When Sn_Ga in trigonal GaAl2N3 (P3m1) (1/4 substitution) is calculated with DFT-LDA (remark: doubtful: it includes the strain energy of another functional's geometry), the substitution energy is 3.16 eV.